Calculated properties

DFT-HSE06 run on Na2ZnSiSe4 in I-4 finished: calculated band gap = 3.26 eV
DFT-r2SCAN run on rhombohedral lithium strontium manganese nitride (Li₃SrMnN₃) in R3̄, neutral vacant nitrogen site, N-rich conditions finished: formation energy = 2.66 eV
DFT-r2SCAN run on tetragonal lanthanum rhodium germanide (LaRhGe₃) in I4mm finished: formation energy = -0.80 eV/atom
DFT-r2SCAN run on AgGaTe2 in I-42d, face: (0 0 1) finished: mean surface energy of the equilibrium shape = 0.30 J/m², share of the equilibrium shape on its main form of face = 44 %, flatness of the equilibrium shape = 1, elongation of the equilibrium shape = 1.16, sphericity of the equilibrium shape = 0.92, formation energy of a 5 nm particle = -0.265 eV per atom
r²SCAN+rVV10 run on ReAl31Sb8As24 in R3m finished: volume = 24.2 Å³/atom
DFT-r2SCAN run on tetragonal barium zinc bismuth arsenide (BaZnBiAs) in I4/mmm finished: volume = 28.7 Å³/atom
r²SCAN+rVV10 run on orthorhombic intermetallic Sr₅In₂Bi₆ (120) in Pbam finished: work function = 3.52 eV
DFT-r2SCAN run on monoclinic zirconium niobium carbide (ZrNb₅C₆) in C2/m finished: density = 7.55 g/cm³, energy above competing phases = 9 meV/atom, cohesive energy = 7.66 eV/atom, states at Fermi level = 0.34 per eV per atom
DFT-r2SCAN run on hexagonal thulium silver silicide (TmAgSi) in P6̄2m finished: formation energy = -0.64 eV/atom
DFT-r2SCAN run on rhombohedral intermetallic FeCo₃Ni₃ in R3 finished: volume = 10.8 Å³/atom
DFT-r2SCAN run on monoclinic palladium telluride (Pd₅Te) in C2/m finished: volume = 16.2 Å³/atom
RPA, on RPBE's structures run on tetragonal niobium antimonide (Nb₅Sb₄) in I4/m, (110)-oriented surface, sites: 1 finished: adsorption energy of H in the RPA = 0.14 eV
RPBE run on hexagonal intermetallic MnPd₅ (0001) in P6̄2m (remark: on the MnPd2 side of (0001), next to Mn and Pd) finished: barrier to splitting adsorbed O2 in RPBE = 0.358 eV, energy of O2's fragments side by side in RPBE = -1.96 eV
DFT-r2SCAN run on DyRhZn in Pnma finished: volume = 18.5 Å³/atom
the study of a defect (r²SCAN, against HSE06's band edges) run on hexagonal lithium niobite in P6₃/mmc, cobalt at an interstitial site finished: defect's formation energy in mid-gap, under the growth that favours it = 6.01 eV, interstitial's formation energy in mid-gap, from its element = 6.01 eV
revTPSS run on cubic intermetallic WRh₃₁ in Pm3̄m finished: net magnetic moment = 0.00 μB/atom
DFT-r2SCAN run on monoclinic molybdenum antimonide (MoSb₂) in C2/m finished: volume = 21.5 Å³/atom
r²SCAN, with faces that a learned potential relaxed and DFT didn't run on monoclinic Sc₄SbTe₄ in C2/m finished: formation energy of a 5 nm particle, from slabs that a learned potential relaxed and DFT didn't = -1.231 eV per atom
DFT-r2SCAN run on orthorhombic zirconium gold nitride (Zr₃AuN) in Cmcm finished: volume = 17.6 Å³/atom
DFT-r2SCAN run on 6H-LiBa₃Ir₂O₉ finished: density = 7.58 g/cm³, energy above competing phases = -36 meV/atom, cohesive energy = 5.15 eV/atom
r²SCAN+rVV10 run on cubic Ba₄GeAs₄ in P4̄3n finished: formation energy = -1.21 eV/atom
r²SCAN+D4 run on monoclinic Sb₂OSe₂ (601̄) in C2/m finished: surface energy = 0.28 J/m2
a learned potential (on structures that it relaxed and DFT didn't) run on monoclinic indium antimonate in P2/c, ion: O, by: vacancy, directions: 3 finished: migration barrier for O by vacancies in all three directions, by a learned potential = 1.83 eV
DFT-r2SCAN run on cubic intermetallic Sc₄FeAl₃ in Im3̄m finished: shear modulus = 55 GPa, Young's modulus = 134 GPa